DFT results

* hexagonal CdTe, from an initial WZ structure: PBE polycrystalline shear modulus in the Voigt-Reuss-Hill approximation 13.40 GPa, Young's modulus E in the Hill approximation 35.73 GPa, elastic constant C11 54.65 GPa, elastic constant C12 28.80 GPa, elastic constant C13 22.66 GPa [lab value: CdTe (F-43m): shear modulus 14.2 GPa, Young's modulus 36.5 GPa (polycrystal, 298 K, hot-pressed)]
* 2H-GaAs: PBE+D4 polycrystalline shear modulus in the Voigt-Reuss-Hill approximation 42.19 GPa, Young's modulus E in the Hill approximation 105.3 GPa, elastic constant C11 132.1 GPa, elastic constant C12 45.82 GPa, elastic constant C13 28.61 GPa [lab value: GaAs (F-43m): shear modulus 46.6 GPa, Young's modulus 119 GPa (single crystal)]
* HgCu2Br4 (I-42m): PBEsol polycrystalline shear modulus in the Voigt-Reuss-Hill approximation 6.57 GPa, Young's modulus E in the Hill approximation 17.63 GPa, elastic constant C11 27.22 GPa, elastic constant C12 20.35 GPa, elastic constant C13 14.40 GPa, elastic constant C33 20.30 GPa
* SnMgCTe (R3m): PET-MAD-S 1.6 (machine-learned potential) polycrystalline shear modulus in the Voigt-Reuss-Hill approximation 21.23 GPa, Young's modulus E in the Hill approximation 54.55 GPa, elastic constant C11 85.95 GPa, elastic constant C12 27.93 GPa, elastic constant C13 18.40 GPa, elastic constant C33 79.45 GPa
* GaIn2Sb3 (P3m1): r²SCAN polycrystalline shear modulus in the Voigt-Reuss-Hill approximation 23.94 GPa, Young's modulus E in the Hill approximation 61.07 GPa, elastic constant C11 80.39 GPa, elastic constant C12 28.98 GPa, elastic constant C13 25.48 GPa, elastic constant C33 87.24 GPa
* PdCo3Si8 (Pmmm): PET-OMat-S (machine-learned potential) polycrystalline shear modulus in the Voigt-Reuss-Hill approximation 40.04 GPa, Young's modulus E in the Hill approximation 110.0 GPa
* SnGeSi2O8 (Pmmm): MACE-MPA-0 (machine-learned potential) polycrystalline shear modulus in the Voigt-Reuss-Hill approximation 139.1 GPa, Young's modulus E in the Hill approximation 346.9 GPa
* TaScLiS4 (P2/m): SevenNet-l3i5 (machine-learned potential) polycrystalline shear modulus in the Voigt-Reuss-Hill approximation 22.37 GPa, Young's modulus E in the Hill approximation 57.10 GPa, Poisson's ratio (Hill) 0.276, longitudinal sound speed in the polycrystalline material 4.050 km s⁻¹, polycrystalline transverse sound velocity 2.252 km s⁻¹, Debye characteristic temperature from elastic data 277.8 K
* CsCl-type AlCo, fixed CoFe cell: PET-OMat-S (machine-learned potential) polycrystalline shear modulus in the Voigt-Reuss-Hill approximation 105.3 GPa, Young's modulus E in the Hill approximation 265.4 GPa, elastic constant C11 271.6 GPa, elastic constant C12 140.2 GPa, elastic constant C44 144.6 GPa, Poisson's ratio (Hill) 0.260 [lab value: unstrained AlCo (B2, Pm-3m): Young's modulus 294 GPa]
* PbHfSi2O8 (I-4m2): MACE-MPA-0 (machine-learned potential) polycrystalline shear modulus in the Voigt-Reuss-Hill approximation 76.86 GPa, Young's modulus E in the Hill approximation 202.2 GPa, elastic constant C11 310.2 GPa, elastic constant C12 57.23 GPa, elastic constant C13 133.6 GPa, elastic constant C33 425.6 GPa
* W2GaCuO8 (P2): MACE-MPA-0 (machine-learned potential) polycrystalline shear modulus in the Voigt-Reuss-Hill approximation 47.40 GPa, Young's modulus E in the Hill approximation 128.1 GPa, Poisson's ratio (Hill) 0.351, longitudinal sound speed in the polycrystalline material 5.209 km s⁻¹, polycrystalline transverse sound velocity 2.493 km s⁻¹, Debye characteristic temperature from elastic data 370.7 K
* Li2BaGa2 (I4/mmm): PET-OMAD-S (machine-learned potential) polycrystalline shear modulus in the Voigt-Reuss-Hill approximation 14.41 GPa, Young's modulus E in the Hill approximation 36.63 GPa, elastic constant C11 61.33 GPa, elastic constant C12 4.05 GPa, elastic constant C13 14.93 GPa, elastic constant C33 48.96 GPa
* ZrSi3C2Ge2 (P3m1): PET-MAD-S 1.6 (machine-learned potential) polycrystalline shear modulus in the Voigt-Reuss-Hill approximation 39.99 GPa, Young's modulus E in the Hill approximation 108.5 GPa, elastic constant C11 185.5 GPa, elastic constant C12 88.36 GPa, elastic constant C13 74.25 GPa, elastic constant C33 311.3 GPa
* In3As2Sb (P3m1): PET-OMAD-S (machine-learned potential) polycrystalline shear modulus in the Voigt-Reuss-Hill approximation 21.74 GPa, Young's modulus E in the Hill approximation 56.56 GPa, elastic constant C11 80.88 GPa, elastic constant C12 31.53 GPa, elastic constant C13 28.26 GPa, elastic constant C33 87.85 GPa
* ZrSnTe (P4/nmm): MACE-MPA-0 (machine-learned potential) polycrystalline shear modulus in the Voigt-Reuss-Hill approximation 48.75 GPa, Young's modulus E in the Hill approximation 123.3 GPa, elastic constant C11 135.3 GPa, elastic constant C12 79.05 GPa, elastic constant C13 48.10 GPa, elastic constant C33 163.4 GPa
* V3Nb2TaN6 (Pm): PET-OMat-S (machine-learned potential) polycrystalline shear modulus in the Voigt-Reuss-Hill approximation 221.9 GPa, Young's modulus E in the Hill approximation 543.2 GPa
* SnZnS2 (R-3m): PET-OMat-S (machine-learned potential) polycrystalline shear modulus in the Voigt-Reuss-Hill approximation 15.46 GPa, Young's modulus E in the Hill approximation 43.00 GPa, elastic constant C11 82.63 GPa, elastic constant C12 58.27 GPa, elastic constant C13 51.23 GPa, elastic constant C33 107.0 GPa
* AlY4N5 (R-3m): PET-MAD-S 1.6 (machine-learned potential) polycrystalline shear modulus in the Voigt-Reuss-Hill approximation 90.53 GPa, Young's modulus E in the Hill approximation 229.1 GPa, elastic constant C11 278.6 GPa, elastic constant C12 126.4 GPa, elastic constant C13 77.73 GPa, elastic constant C33 343.7 GPa
* TiNb4N5 (I4/mmm): MACE-MPA-0 (machine-learned potential) polycrystalline shear modulus in the Voigt-Reuss-Hill approximation 107.5 GPa, Young's modulus E in the Hill approximation 286.2 GPa, elastic constant C11 424.9 GPa, elastic constant C12 293.0 GPa, elastic constant C13 169.0 GPa, elastic constant C33 449.6 GPa
* Ni6PdMn (P4/mmm): PET-OMat-S (machine-learned potential) polycrystalline shear modulus in the Voigt-Reuss-Hill approximation 79.41 GPa, Young's modulus E in the Hill approximation 207.1 GPa, elastic constant C11 309.2 GPa, elastic constant C12 82.58 GPa, elastic constant C13 144.2 GPa, elastic constant C33 225.9 GPa
* WMoO6 (P4/mmm): PET-MAD-S 1.6 (machine-learned potential) polycrystalline shear modulus in the Voigt-Reuss-Hill approximation 116.2 GPa, Young's modulus E in the Hill approximation 296.3 GPa, elastic constant C11 567.4 GPa, elastic constant C12 45.90 GPa, elastic constant C13 45.61 GPa, elastic constant C33 564.1 GPa
* lonsdaleite Si: PBE polycrystalline shear modulus in the Voigt-Reuss-Hill approximation 61.79 GPa, Young's modulus E in the Hill approximation 150.5 GPa, elastic constant C11 181.8 GPa, elastic constant C12 48.94 GPa, elastic constant C13 33.34 GPa [lab value: Si (Fd-3m): shear modulus 66.2 GPa; Si (phase not stated): Young's modulus 165 GPa (melt-infiltrated phase in composite matrix, nanoindentation)]
* VNb3O8 (C2/m): SevenNet-l3i5 (machine-learned potential) polycrystalline shear modulus in the Voigt-Reuss-Hill approximation 67.18 GPa, Young's modulus E in the Hill approximation 179.7 GPa, Poisson's ratio (Hill) 0.337, longitudinal sound speed in the polycrystalline material 7.255 km s⁻¹, polycrystalline transverse sound velocity 3.595 km s⁻¹, Debye characteristic temperature from elastic data 522.1 K
* NbMoSe2Te2 (P2/m): SevenNet-l3i5 (machine-learned potential) polycrystalline shear modulus in the Voigt-Reuss-Hill approximation 7.69 GPa, Young's modulus E in the Hill approximation 19.95 GPa